Q: What does optB88-vdW give for Sn5GeAs6 (Cm)?
A: The mixing energy relative to GeAs and SnAs in the C2/m structure is 7.117 meV per atom.

Task: estimate the PBEsol+DMFT result for MgTiGa2 (P4/mmm, No. 123).
Answer: largest persistent d-electron local moment in the paramagnet 0.235 μ_B, maximum instantaneous local moment of a d shell 1.690 μ_B and quasiparticle mass enhancement 1/Z 1.268

Task: estimate the rev-vdW-DF2 result for AgLaTe2 (R-3m).
Answer: conduction-band effective mass 0.63 m0

Q: What does HSE06 give for SrSiAs2 (I-42d)?
A: The calculated E_gap is 1.45 eV.